DFT results

[r²SCAN+rVV10] Pnma GdGaO3(001) on Fm-3m PoO2(110): interface separation energy = 1.40 J m-2, shortest interfacial contact distance = 2.28 Å, interfacial dipole energy = 1.43 eV